DFT results

| Crystal | Space group | Method | Fraction of the positive contribution to thermal expansion canceled by modes with negative Grüneisen parameters at 300 K (r2SCAN) [%] |
|---|---|---|---|
| rhodium indium arsenide Rh₄InAs₃ | No. 44 | r2SCAN | 0.00 |